Crystal & Case & Functional & Remark & Result \\
\hline
the aqueous cleavage of the Si-N bond of Si(NHSiH3)2(NH2)-NH2 (a cluster model of silicon nitride) by HF2⁻ with NH4⁺ & 3 further explicit waters, etchant at 1 mol/L, its parts already together, an alternative to the lowest path found, associative path & PBE0-D3(BJ)/SMD//B3LYP-D4 & this method missed its lab check; ωB97M-V's Si-N barriers are far below those from measured etch rates & Gibbs energy barrier at 25 °C (largest rise from the reactants or any minimum reached first) 30.3 kJ/mol \\
In-O bond cleavage of the In(OH)$_2$(H$_2$O)-OZn(OH)(H$_2$O)$_2$ cluster for an oxide of In, Ga, Zn or Sn such as IGZO or ITO, by HF in aqueous solution & explicit solvation by 3 further H2O, 1 mol dm⁻³ etchant, mechanism in which the metal first coordinates the new ligand & r2SCAN-D4/SMD//B3LYP-D4 & this method missed its lab check; the metal has fewer neighbors than in many solids, so may react far more easily than its film; the metal may hold too few waters; ωB97M-V's barriers on metals are below measured ones; forms with a further bridge, which can be much lower, were left out & Gibbs energy barrier at 25 °C (largest rise from the reactants or any minimum reached first) 32.1 kJ/mol; log10 of the Eyring rate per bond in s⁻¹ (25 °C, 1 mol/L of etchant) 7.2 \\
aqueous cleavage of the Si-C bond of SiF3-C≡CH (a cluster model of a low-k film, as made or after a plasma) by OH⁻ & with 3 extra explicit water molecules and 1 M etchant, via an associative route & PBE0-D3(BJ)/SMD//B3LYP-D4 & this method missed its lab check & Gibbs energy barrier at 25 °C (largest rise from the reactants or any minimum reached first) 84.1 kJ/mol; log10 of the Eyring rate per bond in s⁻¹ (25 °C, 1 mol/L of etchant) -1.9 \\
Si–O bond cleavage in Si(OH)$_2$F-OSiH$_3$ (a cluster model of SiO$_2$) by HF$_2$⁻ in aqueous solution & 6 additional explicit water molecules, 1 M etchant, associative pathway, not the lowest path found & ωB97M-V/C-PCM//B3LYP-D4 & this method missed its lab check & Gibbs energy barrier at 25 °C (largest rise from the reactants or any minimum reached first) 42.9 kJ/mol \\
aqueous Si–C bond cleavage in the low-k SiCOH model cluster Si(OSiH$_3$)$_2$(OH)–CH$_3$ by H2O with the assistance of ethylenediamine & with 3 extra explicit water molecules and 1 M etchant, via an associative route & r2SCAN-D4/SMD//B3LYP-D4 & this method missed its lab check & Gibbs energy barrier at 25 °C (largest rise from the reactants or any minimum reached first) 143.4 kJ/mol; log10 of the Eyring rate per bond in s⁻¹ (25 °C, 1 mol/L of etchant) -12.3 \\
the aqueous cleavage of the Zr-O bond of Zr(OH)3-OZr(OH)3 (a cluster model of ZrO2) by HF2⁻ & 1 further explicit water, etchant at 1 mol/L, a path on which the metal first binds the new group & PBE0-D3(BJ)/SMD//B3LYP-D4 & this method missed its lab check; the metal has fewer neighbors than in many solids, so may react far more easily than its film; the metal may hold too few waters; with so few waters the barrier may be far off; ωB97M-V's barriers on metals are below measured ones; forms with a further bridge, which can be much lower, were left out & Gibbs energy barrier at 25 °C (largest rise from the reactants or any minimum reached first) 53.4 kJ/mol; log10 of the Eyring rate per bond in s⁻¹ (25 °C, 1 mol/L of etchant) 3.4 \\
the aqueous cleavage of the Si-H bond of Si(SiH3)(OH)2-H (a cluster model of silicon) by F⁻ with NH4⁺ & 3 further explicit waters, etchant at 1 mol/L, its parts already together, associative path & ωB97M-V/C-PCM//B3LYP-D4 & this method missed its lab check & Gibbs energy barrier at 25 °C (largest rise from the reactants or any minimum reached first) 60.4 kJ/mol; log10 of the Eyring rate per bond in s⁻¹ (25 °C, 1 mol/L of preassociated etchant) 2.2 \\
cleavage of the B–N bond between B(NH$_2$)(OH) and NHB(NH$_2$)$_2$ by HF (aq), cluster model of BN & with 3 extra explicit water molecules and 1 M etchant, via an associative route & ωB97M-V/C-PCM//B3LYP-D4 & this method missed its lab check; probably overstates the barrier, as another protonated group would leave first & Gibbs energy barrier at 25 °C (largest rise from the reactants or any minimum reached first) 47.9 kJ/mol; log10 of the Eyring rate per bond in s⁻¹ (25 °C, 1 mol/L of etchant) 4.4 \\
aqueous cleavage of the Si-C bond of SiF3-CH=CH2 (a cluster model of a low-k film, as made or after a plasma) by acid hydrolysis with H3O⁺ & with 3 extra explicit water molecules and 1 M etchant, via an associative route & r2SCAN-D4/SMD//B3LYP-D4 & this method missed its lab check; probably too high, as the hydronium must stay beside the bond & Gibbs energy barrier at 25 °C (largest rise from the reactants or any minimum reached first) 124.0 kJ/mol; log10 of the Eyring rate per bond in s⁻¹ (25 °C, 1 mol/L of etchant) -8.9 \\
cleavage of the Si–Br bond by water, assisted by HF, in the SiH$_2$(SiH$_3$)–Br cluster model of halogen-etched silicon in aqueous solution & with 3 extra explicit water molecules and 1 M etchant, via an associative route & r2SCAN-D4/SMD//B3LYP-D4 & this method missed its lab check; another of the molecules may react from a side branch more easily; rough, as its top isn't a saddle & Gibbs energy barrier at 25 °C (largest rise from the reactants or any minimum reached first) 31.7 kJ/mol; log10 of the Eyring rate per bond in s⁻¹ (25 °C, 1 mol/L of etchant) 7.2 \\
the aqueous cleavage of the Si-As bond of SiH2(OH)-AsH2 (a cluster model of arsenic-doped silicon) by OH⁻ with N(CH3)4⁺ & 3 further explicit waters, etchant at 1 mol/L, its parts already together, associative path & PBE0-D3(BJ)/SMD//B3LYP-D4 & this method missed its lab check & Gibbs energy barrier at 25 °C (largest rise from the reactants or any minimum reached first) 60.3 kJ/mol; log10 of the Eyring rate per bond in s⁻¹ (25 °C, 1 mol/L of preassociated etchant) 2.2 \\
the aqueous cleavage of the Si-N bond of Si(NH2)2(OH)-NHSiH3 (a cluster model of silicon nitride) by acid hydrolysis with H3O⁺ & 1 further explicit water, etchant at 1 mol/L, associative path & PBE0-D3(BJ)/SMD//B3LYP-D4 & this method missed its lab check; probably overstates the barrier, as another protonated group would leave first; with so few waters the barrier may be far off; ωB97M-V's Si-N barriers are far below those from measured etch rates & Gibbs energy barrier at 25 °C (largest rise from the reactants or any minimum reached first) 86.7 kJ/mol; log10 of the Eyring rate per bond in s⁻¹ (25 °C, 1 mol/L of etchant) -2.4 \\
cleavage of the Hf–O bond by H$_3$PO$_4$ in water for the Hf(OH)F$_2$-OHf(OH)$_3$ cluster model of HfO$_2$ & 3 further explicit waters, etchant at 1 mol/L, a second alternative to the lowest path found, a path on which the metal first binds the new group & PBE0-D3(BJ)/SMD//B3LYP-D4 & this method missed its lab check; rough, as a constrained structure stands in for a saddle; the metal has fewer neighbors than in many solids, so may react far more easily than its film; the metal may hold too few waters; ωB97M-V's barriers on metals are below measured ones; forms with a further bridge, which can be much lower, were left out & Gibbs energy barrier at 25 °C (largest rise from the reactants or any minimum reached first) 48.5 kJ/mol \\
aqueous Zr-O scission with the HF/H$_3$O⁺ pair as the etchant (Zr(OH)$_2$F-OZr(OH)$_3$ cluster for ZrO$_2$) & 3 extra explicit H2O, [preassociated etchant] = 1 M, via initial coordination of the entering group to the metal & ωB97M-V/SMD//B3LYP-D4 & this method missed its lab check; the metal has fewer neighbors than in many solids, so may react far more easily than its film; the metal may hold too few waters; ωB97M-V's barriers on metals are below measured ones; forms with a further bridge, which can be much lower, were left out & Gibbs energy barrier at 25 °C (largest rise from the reactants or any minimum reached first) 52.6 kJ/mol; log10 of the Eyring rate per bond in s⁻¹ (25 °C, 1 mol/L of preassociated etchant) 3.6 \\
Si–P rupture in SiH$_2$(OH)–PH$_2$ by NH$_2$O⁻ in aqueous medium (cluster model, Si:P) & with 3 extra explicit water molecules and 1 M etchant, via an associative route & DLPNO-CCSD(T)/CBS//B3LYP-D4 plus ωB97M-V/SMD solvation & this method missed its lab check & Gibbs energy barrier at 25 °C (largest rise from the reactants or any minimum reached first) 37.8 kJ/mol; log10 of the Eyring rate per bond in s⁻¹ (25 °C, 1 mol/L of etchant) 6.2 \\
the aqueous cleavage of the Si-H bond of SiH(SiH3)2-H (a cluster model of silicon) by HF & 4 further explicit waters, etchant at 1 mol/L, associative path & DLPNO-CCSD(T)/CBS//B3LYP-D4 plus ωB97M-V/SMD solvation & this method missed its lab check & Gibbs energy barrier at 25 °C (largest rise from the reactants or any minimum reached first) 101.5 kJ/mol; log10 of the Eyring rate per bond in s⁻¹ (25 °C, 1 mol/L of etchant) -5.0 \\